DFT results

4H-carborundum (P63mc), oxygen-fluorine pair (O_i–F_i), polytype 4H, defect charge -1, C position with 4-fold Si coordination at 1.88-1.90 Å by r2SCAN meta-GGA (remark: such values missed their lab check) → initial-state C 1s binding-energy shift from the perfect crystal (one atom 4.3 Å from the defect's centre) -0.61 eV